{"compound": "In6TeO12", "space_group": "No. 148", "system": "tin substitutional on indium", "method": "HSE", "transition level above valence band (+1/0) [eV]": 2.86, "transition level below conduction band (+1/0) [eV]": 0.01}
{"compound": "Sr2Cu3O4Cl2(1 1 2) surface", "space_group": "No. 139", "system": "Sr termination above CuO2Cl2, from the bulk band edges", "method": "HSE", "electron affinity [eV]": 1.9}